surface of dried amorphous SiO2, with exposed Si atoms under strain and 1.4 free OH per square nanometre, C atom (in C8H11O2Si; bonded to H and 2 C; one of 5 alike) of reacted SiPh(OMe)3 (split into C8H11O2Si (on O) and CH3O (on Si)), adsorbate coverage of 0.69 per nm² by r2SCAN ΔSCF on r2SCAN+rVV10 geometries (remark: its lab check passed, but had no case like this; one small patch, and a learned potential made the glass; the surface is metastable, as it has a lower form; other products may be lower) → core-level C 1s binding energy (from the vacuum level of the adsorbate-free surface, calibrated to one measured line) 289.53 eV